Simulation summary

BiScO4 (Cmmm); r²SCAN; magnetic moment per atom 0.00 μB per atom
NiIn36Te17Se18 (P3m1); r²SCAN+rVV10; magnetic moment per atom 0.00 μB per atom
BiGa8V7O24 (P-3m1, No. 164); r²SCAN+U (remark: the magnetic order is undecided); magnetic moment per atom 0.35 μB per atom
Nd3NSe3 (Pnma, No. 62); r²SCAN+D4 (remark: 4f moments left out); magnetic moment per atom 0.00 μB per atom